{"compound": "trigonal V2Ta2Mg2O9", "space_group": "P-3c1, trigonal", "method": "HSE06", "theoretical Eg^dir [eV]": 2.48, "theoretical E_gap with SO coupling [eV]": 2.39}
{"compound": "tetragonal Al6MgSiSb8", "space_group": "P-42m, tetragonal", "method": "a learned potential, at 300 K with vibrations, on a structure that the potential relaxed and DFT didn't", "vibrationally corrected equilibrium volume at 300 K (machine learning interatomic potential) [Å³ per atom]": 29.16}
{"compound": "rhombohedral Hf2O13S3", "space_group": "R-3c, rhombohedral", "method": "r2SCAN", "magnetization M [μB per atom]": 0.00}
{"compound": "cubic PtFe3(321) slab", "space_group": "Pm-3n, cubic", "method": "r2SCAN", "γ_surf [J/m2]": 2.28}